Cu (fcc) sigma-7 (321)[-111] symmetric tilt grain boundary with N solute, 0.96 nm² per solute atom / r2SCAN (remark: not checked against measurements) / free-surface segregation energy from an interstitial site in bulk Cu (negative if bound), solute left where the cleavage finds it: -0.94 eV
C solute atom at a CSL interface of Cu(111) and W(110), 1 solute per 1.11 nm², 10:8 surface unit cell match, twist angle 5.3°, W strain -0.3% and -2.3% / r2SCAN (remark: not checked against measurements; an idealized interface, with no sites tried inside the W; the conductor would break within itself first) / free-surface segregation energy from an interstitial site in bulk Cu (negative if bound) (solute on the W fracture surface): -2.93 eV